Crystal; Symmetry; Functional; Formation energy relative to the convex hull [meV/atom]; Cohesive energy [eV per atom]; Mass per unit volume [g/cm³]
Cs₄BaCa₃F₁₂; Im-3m, #229; r2SCAN meta-GGA; 38; 4.76; 4.19